Computed values

Crystal & Symmetry & Case & Method & Remark & Result \\
\hline
C₃HfNb₂W & R3m, no. 160 & 3 GPa & PBEsol & - & density of states within about 0.2 eV of the Fermi energy 0.405 states/eV per atom \\
MoTa₇ & I4/mmm, no. 139 & under biaxial strain of +1.5% in the (001) plane, other dimensions fixed & TM & - & density of states within about 0.2 eV of the Fermi energy 1.222 states/eV per atom; elastic strain energy 10.64 meV per atom; average in-plane stress (tensile positive) 6.411 GPa \\
Ag₃Au₄Pd & I4/mmm, no. 139 & (001)-plane biaxial strain: +1.2% & r2SCAN & - & density of states within about 0.2 eV of the Fermi energy 0.284 states/eV per atom; elastic strain energy 1.046 meV per atom; average in-plane stress (tensile positive) 0.767 GPa \\
SSe₅Ti₂V & P3m1, no. 156 & +3% [112̄0]/[11̄00] shear strain & r²SCAN+D3(BJ) & - & density of states within about 0.2 eV of the Fermi energy 0.296 states/eV per atom; near-EF spin polarization 36.91 %; max. atomic spin moment ms 1.376 μB \\
Mn₂NbTe₄ & C2/m, no. 12 & - & r2SCAN & - & density of states within about 0.2 eV of the Fermi energy 0.388 states/eV per atom; near-EF spin polarization 56.34 %; max. atomic spin moment ms 4.164 μB \\
La2Ni3ZnSb4 & P-4m2 & -0.5% uniaxial strain along [110] & HSE06 & doubtful: the average over energy may be far from the value at the Fermi level itself, and can even change the other way & density of states within about 0.2 eV of the Fermi energy 0.264 states/eV per atom \\
ZrVNi2Ge4 & P4mm & - & r2SCAN & - & density of states within about 0.2 eV of the Fermi energy 0.464 states/eV per atom; near-EF spin polarization -30.81 %; max. atomic spin moment ms 0.965 μB \\
Co4Ge & C2/c & - & HSE06 & - & density of states within about 0.2 eV of the Fermi energy 0.190 states/eV per atom; near-EF spin polarization 11.16 %; max. atomic spin moment ms 1.915 μB \\
PScTe & P4/nmm, no. 129 & - & r2SCAN & - & density of states within about 0.2 eV of the Fermi energy 0.409 states/eV per atom \\
Au₂GdSi₂ & P4/nmm, no. 129 & - & PBEsol & - & density of states within about 0.2 eV of the Fermi energy 0.371 states/eV per atom; near-EF spin polarization -20.83 %; max. atomic spin moment ms 6.931 μB \\
Ag5Cu2 & I4/mmm & - & HSE06 & - & density of states within about 0.2 eV of the Fermi energy 0.242 states/eV per atom \\
Fe₃Mo & Pm3̄n, no. 223 & - & r2SCAN & doubtful & density of states within about 0.2 eV of the Fermi energy 0.249 states/eV per atom; near-EF spin polarization -60.21 %; Hill shear modulus 92.72 GPa; modulus of elasticity (Hill average) 240.7 GPa; elastic tensor component C11 425.9 GPa; elastic tensor component C12 85.29 GPa \\